| Compound | Symmetry | Method | Result |
|---|---|---|---|
| orthorhombic BaSrCu2Sn4 | Amm2 | DFT-r2SCAN | computed band gap Eg 0.00 eV |
| cubic SiAs2 | - | DFT-r2SCAN | interband part of Im ε(ω) at a photon energy of 0.5 eV 2.7; interband part of Im ε(ω) at a photon energy of 0.75 eV 6.7; interband part of Im ε(ω) at a photon energy of 1 eV 17; interband part of Im ε(ω) at a photon energy of 1.25 eV 19; interband part of Im ε(ω) at a photon energy of 1.5 eV 17; interband part of Im ε(ω) at a photon energy of 2 eV 21 |
| BaCuCmO2(BO3) | P4bm | r²SCAN+U | total magnetization 0.00 μB per formula unit |
| NpTe | Pm-3m | r²SCAN+rVV10 | interband part of Im ε(ω) at a photon energy of 0.5 eV 19; interband part of Im ε(ω) at a photon energy of 0.75 eV 13; interband part of Im ε(ω) at a photon energy of 1 eV 11; interband part of Im ε(ω) at a photon energy of 1.25 eV 11; interband part of Im ε(ω) at a photon energy of 1.5 eV 11; interband part of Im ε(ω) at a photon energy of 2 eV 7.2 |